Computed values

compound; space group; system; theory; remark; result
ruthenium (Ru); P63/mmc; pair of chlorine atoms substituting for ruthenium in off-center positions, 96 sites, pair separation 2.84 Å, site-to-site distance 2.71 Å, zero shared host neighbours, each Cl 3-fold coordinated by Ru; RPBE on rescaled r2SCAN geometries; "the same calculation in r2SCAN missed its lab check on indium's pairs in Cu and Ag; may include binding to the vacancy beside Cl"; binding energy (positive if they attract) 1.024 eV
Cu; Fm-3m; Ta-Ta pair (Ta on Cu's site), 108-site supercell; RPBE on rescaled r2SCAN geometries; "the same calculation in r2SCAN missed its lab check on indium's pairs in Cu and Ag; the interaction reaches far, so further shells and periodic images may matter"; binding energy (of the most stable configuration found, positive if they attract) 0.301 eV